DFT results

| formula | functional | remark | Allen-Feldman thermal conductivity at 300 K [W/(m K)] | thermal diffusivity at 300 K [mm²/s] |
|---|---|---|---|---|
| amorphous Sn61Ga32Zn7 oxide | r²SCAN+rVV10 | a learned potential made the glass; this method failed its lab check; its conductivities tend to be low | 0.849 | 0.337 |
| amorphous Zr90Hf10 oxide | r²SCAN+rVV10 | a learned potential made the glass; this method failed its lab check; its conductivities tend to be low | 1.04 | 0.406 |
| Ge39Sb12Se27S22 glass (at.%) | r²SCAN+rVV10 | a learned potential made the glass; this method failed its lab check; its conductivities tend to be low | 0.195 | 0.132 |
| Ge14As8Te78 glass (at.%) | r²SCAN+rVV10 | a learned potential made the glass; this method failed its lab check; its conductivities tend to be low | 0.126 | 0.110 |
| Ag3.9Sb33.6Te62.5 glass (at.%) | r²SCAN+rVV10 | a learned potential made the glass; this method failed its lab check; its conductivities tend to be low | 0.149 | 0.129 |
| Al2O3–ZrO2–MgO glass (42.9 mol% Al2O3, 37.1 mol% ZrO2, 20 mol% MgO) | r²SCAN+rVV10 | a learned potential made the glass; this method failed its lab check; its conductivities tend to be low | 1.19 | 0.481 |
| Ga2O3-In2O3-ZnO glass (molar ratio 45.1:18.9:36.1) | r²SCAN+rVV10 | a learned potential made the glass; this method failed its lab check; its conductivities tend to be low | 0.798 | 0.310 |
| HfO2–Ta2O5–ZrO2 glass (83.1 mol% HfO2, 9.3 mol% Ta2O5, 7.7 mol% ZrO2) | r²SCAN+rVV10 | a learned potential made the glass; this method failed its lab check; its conductivities tend to be low | 0.858 | 0.339 |
| Ta2O5–Al2O3 glass (95 mol% Ta2O5, 5 mol% Al2O3) | r²SCAN+rVV10 | a learned potential made the glass; this method failed its lab check; its conductivities tend to be low | 0.680 | 0.314 |
| Ge19Te47Se34 glass (at.%) | r²SCAN+rVV10 | a learned potential made the glass; this method failed its lab check; its conductivities tend to be low | 0.131 | 0.109 |
| Ga2O3-In2O3-SnO2 glass (molar ratio 38.7:22.6:38.7) | r²SCAN+rVV10 | a learned potential made the glass; this method failed its lab check; its conductivities tend to be low | 0.840 | 0.328 |
| Si85C15 glass (2.364 g/cc) | r²SCAN+rVV10 | a learned potential made the glass; this method failed its lab check; its conductivities tend to be low | 0.706 | 0.405 |
| HfO2–Sc2O3–ZrO2–Al2O3 glass (45.3 mol% HfO2, 16.4 mol% Sc2O3, 28.9 mol% ZrO2, 9.4 mol% Al2O3) | r²SCAN+rVV10 | a learned potential made the glass; this method failed its lab check; its conductivities tend to be low | 0.966 | 0.377 |
| amorphous Y35Si30B27Al8 oxide | r²SCAN+rVV10 | a learned potential made the glass; this method failed its lab check; its conductivities tend to be low | 0.744 | 0.343 |
| amorphous B70Si16Al14 oxide | r²SCAN+rVV10 | a learned potential made the glass; the cells have voids; this method failed its lab check; its conductivities tend to be low | 0.665 | 0.391 |
| amorphous Al67Hf17La16 oxynitride with 42% N | r²SCAN+rVV10 | a learned potential made the glass; this method failed its lab check; its conductivities tend to be low | 0.844 | 0.374 |
| Ge23Sb18Te18Se41 glass (at.%) | r²SCAN+rVV10 | a learned potential made the glass; this method failed its lab check; its conductivities tend to be low | 0.155 | 0.120 |
| amorphous Ge48Se32Te20 | r²SCAN+rVV10 | a learned potential made the glass; this method failed its lab check; its conductivities tend to be low | 0.184 | 0.130 |
| C86H14 glass (2.292 g/cc) | r²SCAN+rVV10 | a learned potential made the glass; this method failed its lab check; its conductivities tend to be low | 1.62 | 0.888 |
| SiO2–Al2O3–B2O3 glass (72.6 mol% SiO2, 24.2 mol% Al2O3, 3.2 mol% B2O3) | r²SCAN+rVV10 | a learned potential made the glass; this method failed its lab check; its conductivities tend to be low | 0.933 | 0.515 |
| H0.2N33.2Si66.6 glass (2.9 g/cc) | r²SCAN+rVV10 | a learned potential made the glass; this method failed its lab check; its conductivities tend to be low | 0.959 | 0.470 |
| Hf0.57La0.43O0.91N0.58 glass | r²SCAN+rVV10 | a learned potential made the glass; this method failed its lab check; its conductivities tend to be low | 0.736 | 0.336 |
| Ta2O5–HfO2–La2O3 glass (61.3 mol% Ta2O5, 31.9 mol% HfO2, 6.7 mol% La2O3) | r²SCAN+rVV10 | a learned potential made the glass; this method failed its lab check; its conductivities tend to be low | 0.665 | 0.298 |
| Si0.62Al0.38O1.55N0.17 glass | r²SCAN+rVV10 | a learned potential made the glass; this method failed its lab check; its conductivities tend to be low | 1.07 | 0.532 |
| In2O3-Ga2O3-SnO2 glass (molar ratio 38.2:24.4:37.4) | r²SCAN+rVV10 | a learned potential made the glass; this method failed its lab check; its conductivities tend to be low | 0.808 | 0.322 |
| Ge29Te71 glass (at.%) | r²SCAN+rVV10 | a learned potential made the glass; this method failed its lab check; its conductivities tend to be low | 0.131 | 0.112 |
| Ge50S30Sb20 glass | r²SCAN+rVV10 | a learned potential made the glass; this method failed its lab check; its conductivities tend to be low | 0.220 | 0.143 |
| Y2O3–SiO2–Al2O3 glass (29.3 mol% Y2O3, 49.6 mol% SiO2, 21.1 mol% Al2O3) | r²SCAN+rVV10 | a learned potential made the glass; this method failed its lab check; its conductivities tend to be low | 0.840 | 0.382 |
| Ta2O5–Ga2O3 glass (94 mol% Ta2O5, 6 mol% Ga2O3) | r²SCAN+rVV10 | a learned potential made the glass; this method failed its lab check; its conductivities tend to be low | 0.651 | 0.306 |
| Ge25Te27Se48 glass (at.%) | r²SCAN+rVV10 | a learned potential made the glass; this method failed its lab check; its conductivities tend to be low | 0.121 | 0.101 |
| amorphous Ti52Si30La18 oxide | r²SCAN+rVV10 | a learned potential made the glass; this method failed its lab check; its conductivities tend to be low | 0.881 | 0.390 |
| amorphous Ta77Si23 oxide | r²SCAN+rVV10 | a learned potential made the glass; this method failed its lab check; its conductivities tend to be low | 0.625 | 0.303 |